DFT-r2SCAN run on cubic Ba2NbO6Sn (Fm-3m) (remark: doubtful: the cell and its end members may not have kept one structure) finished: energy of mixing ΔE_mix (reference states: BaNbO3 and BaSnO3, both in space group Pm-3m) = 75.81 meV/atom